DFT results

clean m-HfO2(001), F atom (bonded to C, and to Hf of the surface) of intact adsorbed hexafluoroacetylacetone (enol), adsorbate coverage of 0.95 per nm²
functional: r2SCAN ΔSCF on r2SCAN+rVV10 geometries
remark: its lab check passed, but had no case like this; the surface is metastable, as it has a lower form; at best metastable, as a reacted form is lower; a bond of the surface opens
F 1s binding energy (referenced to the vacuum level of the adsorbate-free surface, calibrated to one measured line): 693.93 eV

α-cristobalite SiO2(101) with 4.9 single silanols per nm², band of the Si-O stretch of OH bonded to Hf and Si (one mode per cell) at the reacting site before the step O-HfCl3* + O → O-HfOCl2* + Cl (earlier: HfCl4 binds at O-H and loses Cl as HCl), 1.6 nm² cell
functional: DFT-PBEsol
remark: not checked against measurements; less sure, as it couples to atoms that were held; rough, from few k-points
IR intensity per cell summed over both in-plane directions: 480 km/mol

rock-salt phase of ZnO containing 8.33 at.% Li (cation basis) with a compensating O-site vacancy fraction of 4.17%, zero external stress, random alloy modelled by one Zn44Li4O46 SQS
functional: DFT-r2SCAN
remark: the same calculation in HSE06 missed its lab check
calculated energy band gap (counting any defect levels): 1.26 eV

bare α-Al2O3 (0001) substrate, F atom (bonded to Ta, and to Al of the surface; one of 3 alike) of intact adsorbed TaF5, adsorbate coverage of 0.73 per nm²
functional: r2SCAN ΔSCF on r2SCAN+rVV10 geometries
remark: not checked against measurements
core-level F 1s binding-energy shift relative to F bonded to Ta in gaseous TaF5, a mean over 5 such atoms: -1.72 eV
ΔBE_i(F 1s) vs. gas-phase TaF5 (F bonded to Ta), mean over 5 such atoms: -0.86 eV
fluorine 1s shift, final-state (screening) part, relative to F bonded to Ta in gaseous TaF5, averaged over 5 such atoms: -0.86 eV

substitutional N on an O site near the amorphous HfO2/amorphous InGa3Zn2O8 interface, at a depth of 2.3 Å in amorphous InGa3Zn2O8 from interface 1
functional: TASK
remark: one site in one model; the glass itself may hold the carrier; includes a wider rearrangement of the stack; its depth differs with its charge; the same calculation in HSE06 missed its lab check
E(+5/+4) − EV, with EV of amorphous InGa3Zn2O8: 0.19 eV

tetragonal rutile tin dioxide, Sc dopant on a Sn site, charge +1, spin 1, about C2v symmetry, nucleus: O with 2 Sn at 2.18 Å and 1 Sc at 2.27 Å, with the most spin, mean of 2 alike
functional: DFT-HSE06
¹⁷O principal hyperfine coupling constant (smallest in magnitude): 39.3 MHz
oxygen-17 hyperfine interaction tensor eigenvalue with the middle absolute value: 40.4 MHz
largest-magnitude principal value of the ¹⁷O hyperfine tensor: -156 MHz
core-polarization contribution to the ¹⁷O isotropic hyperfine coupling constant: 56.3 MHz

reaction Ir(EtCp)(cod)* → Ir(EtCp)* + cod* on Ir(211) precovered with 7.7 CO per nm², 1.82 nm² cell, cod: 1,5-cyclooctadiene
functional: harmonic transition-state theory on RPBE//rev-vdW-DF2
remark: the path may rise further; only an estimate, as no saddle converged; may be too fast, as any rise to the separated fragments isn't counted
log10 of the reactive uptake coefficient at 300 °C, excluding site blocking by the layer: -53.5

SiMe3Cl adsorbed on bare monoclinic ZrO2(001), coverage 0.93 per nm², reacted: split into SiC3H9 (on O) and Cl (on Zr), 1 Si-Cl bond opened
functional: RPBE-D3//r2SCAN+rVV10
remark: not checked against measurements; the surface is metastable, as it has a lower form; other products may be lower
energy change on reactive adsorption of the gas-phase molecule (negative if exothermic): -2.28 eV

the reaction Co(tmeda)Cl2(g) → Co(s) + CH3N(CH3)CHCHN(CH3)CH3(g) + Cl2(g) + H2(g), tmeda: tetramethylethylenediamine
functional: rev-vdW-DF2
remark: this method missed its lab check, putting depositions too far uphill
reaction energy without zero-point or thermal corrections: 3.37 eV
Gibbs free energy change at 200 °C for gaseous reactants and products each at 1 bar: 1.74 eV
Gibbs free energy change at 300 °C for gaseous reactants and products each at 1 bar: 1.47 eV
Gibbs free energy change at 400 °C for gaseous reactants and products each at 1 bar: 1.20 eV

non-crystalline In2O3, In atom (bonded to 6 O; 2.03 Å from the defect) at an O vacancy (charge +2; the missing O was bonded to 3 In; nearest metals In at 2.0 Å, In at 2.1 Å, In at 2.2 Å, In at 3.4 Å and In at 3.6 Å)
functional: HSE06 on r2SCAN geometries
remark: such values missed their lab check, which had only other elements; a learned potential made the glass
¹¹⁵In NMR quadrupolar coupling parameter C_Q: 151 MHz

ordered Hf0.5Zr0.5O2 (Pc, no. 7), La dopant on a Zr site adjacent to an Y dopant on a Zr site, 0 charge state, polar o-phase, Hf and Zr ordered on alternate (001) planes
functional: DFT-r2SCAN
remark: such values missed their lab check
initial-state O 1s ΔBE referenced to the defect-free host (1 atom, distance to defect center 4.2 Å, algebraic minimum over 2 nonequivalent sites at that distance): -0.22 eV
initial-state O 1s core-level shift (CLS, binding-energy scale) from pristine bulk for one atom in the shell 4.2 Å from the defect center, higher in value of the shell's 2 site classes: -0.13 eV
O 1s XPS binding energy shift from the pristine host (initial-state approximation, one atom 5.7 Å away from the defect center): 0.25 eV

TaN (Fm-3m), free-standing 0.78 nm thick (110) film, 5 atomic layers, 300 K, current along [1-10]
functional: RPBE on rescaled r2SCAN geometries
remark: not checked against measurements
width-normalized ballistic conductance at ΔEF = -0.2 eV: 7.59 G₀/nm
width-normalized ballistic conductance at ΔEF = -0.1 eV: 7.55 G₀/nm
width-normalized ballistic conductance at ΔEF = +0.1 eV: 6.77 G₀/nm
width-normalized ballistic conductance at ΔEF = +0.2 eV: 6.86 G₀/nm

gas-phase dissociation SeMe(NHtBu) → SeMe + NHtBu
functional: ωB97M-V//ωB97X-D3(BJ)
remark: not checked against measurements
D_0: 2.26 eV

4H-SiC(0001):H (1 H per top Si), band of the antisymmetric C-H stretch of CH3 bonded to N (the 3rd highest in wavenumber of 3 such; 6 modes per cell) at the reacting site after the step Si-H* + Hf(NMe2)4 → Si-Hf(NMe2)3* + HNMe2, cell area 1.0 nm²
functional: r2SCAN+rVV10
remark: the product may have lower forms
d_avg of the bonds involved in the stretching mode: 1.101 angstrom
Cartesian force constant of the bonded pair projected onto the bond axis: 27.5 eV/Å²

HfO2 (tetragonal, P42/nmc) with [Y] = 12.5% of cation sites, compensating [V_O] = 3.12% of O sites and the dopants filling consecutive cation planes normal to the FE-phase b axis one by one, Hf28Y4O62 cell at its equilibrium lattice parameters
functional: r2SCAN+rVV10
remark: the tetragonal cell is distorted, and is tetragonal only on average
mean atomic charge of Y from Bader analysis: 2.25 e
mean atomic charge of Hf from Bader analysis: 2.73 e
mean atomic charge of O from Bader analysis: -1.38 e

bare Pd(111), O atom (in C5O5W; bonded to C; O-C 1.14 Å) of reacted W(CO)6 (split into C5O5W (on Pd) and CO (on Pd)), coverage 0.95 per nm²
functional: r2SCAN ΔSCF on r2SCAN+rVV10 geometries
remark: its lab check passed, but had no case like this; other products may be lower; a charge-transfer final state, so the main line may lie higher
O 1s core-level binding energy relative to EF (calibrated against one experimental peak): 532.43 eV